crystal; space group; system; method; result
trigonal Te; -; -3% uniaxial strain along [1-100]; PBE+D3(BJ); mean transverse strain 0.888 %
ordered Sc0.5In0.5N; #25; -0.75% biaxial strain in the (001) plane; SCAN; theoretical smallest direct gap 1.802 eV
Hf2 Ni1 Si4 Zr1; #6; -1% uniaxial strain along [010]; GGA-PBEsol; "density of states within about 0.2 eV of the Fermi level 0.502 states/eV per atom; energy relative to the unstrained cell 0.712 meV/atom; uniaxial stress, positive in tension -1.403 GPa"
Al2 La1 Lu1 O6; #155; -1% uniaxial strain along [0001]; GGA-PBEsol; mean electron mass 1.60 electron masses